First-principles data

Q: What does LAK on r2SCAN geometries give for amorphous InGaZnO4 with a low mass density of 4.75 g cm⁻³ (no defects) (remark: such values missed their lab check, which had only other elements; a learned potential made the glass)?
A: The per-sample mean magnitude of the ¹¹⁵In nuclear quadrupole coupling constant C_Q, averaged across 8 quenched samples is 220 MHz, the mean absolute ¹¹⁵In quadrupolar coupling constant C_Q (minimum of 8 quenched samples) is 185 MHz, the upper end of the range of mean ¹¹⁵In C_Q magnitudes across 8 quenched samples is 262 MHz and the scatter (1σ) of the mean size of the quadrupole coupling C_Q of ¹¹⁵In (over 8 quenched samples) is 23 MHz.